Calculated properties

Within ωB97M-V//PBE0-D3(BJ), the gas-phase reaction Pb(OMe)4 → PbH(OMe)3 + HCHO (remark: not checked against measurements) is found to have a reaction enthalpy change, ΔH_rxn (298 K) of 45.9 kJ/mol, a reaction free energy at 298 K and 1 bar of 4 kJ/mol, a reaction free energy at 500 K and 1 bar of -29 kJ/mol and a reaction free energy at 700 K and 1 bar of -62 kJ/mol.
the gas-phase oxidative addition PtCl2(CO)2 + NH3 → PtH(NH2)Cl2(CO)2 was studied in PW6B95-D3(BJ)//ωB97X-D3(BJ) (remark: the same calculation in ωB97M-V missed its lab check on transition metals' reaction enthalpies), where its enthalpy change from reactants to products at 298 K equals 174.8 kJ/mol.